Computed values

Formula  Symmetry  System  Functional  Remark  Transition level above the valence band top at a hydrostatic volume change of -1.5% (0/-1) [eV]  Transition level above the valence band top at a hydrostatic volume change of +1.5% (0/-1) [eV]  Transition level above the valence band top at -2% biaxial strain in the (001) plane (0/-1) [eV]  Transition level above the valence band top at +2% biaxial strain in the (001) plane (0/-1) [eV]  Transition level above the valence band top at -1% strain under uniaxial stress along [100] (0/-1) [eV]  Transition level above the valence band top at +1% strain under uniaxial stress along [100] (0/-1) [eV]
monoclinic ZrO2  P21/c  Mg on Zr's site next to Y on Zr's site, in its lowest form at each charge  HSE06 hybrid DFT  the supercell may bias an open shell's anisotropy; its two charges lie on unlike sites or axes; not checked against measurements  1.120  1.147  1.282  1.031  1.178  1.067